Computed values

| Crystal | Space group | Method | Result |
|---|---|---|---|
| TiV2SnS8 | No. 10 | HSE06+D3(BJ) | near-Fermi-level density of states (DOS, window half-width ≈ 0.4 eV) 0.189 states/eV per atom; spin polarization P close to the Fermi level 57.99 %; highest spin magnetic moment among all atomic sites 1.397 μB |
| GaAl5P5Sb | No. 156 | DFT-PBEsol | formation enthalpy -0.43 eV per atom |